Simulation summary

Nb-W-Mo compound NbW2Mo4 in C2/m, #12, uniaxially strained by +1.6% along [001], zero transverse strain; r2SCAN meta-GGA; density of states within about 0.2 eV of the Fermi level: 0.463 states/eV per atom; uniaxial stress, positive in tension: 6.320 GPa